* C₉H₇NaO₇ (P-1, #2): r2SCAN+rVV10 bulk modulus 26 GPa
* Ag₅Se₂F₂ (C2/m, #12): r2SCAN meta-GGA bulk modulus 52 GPa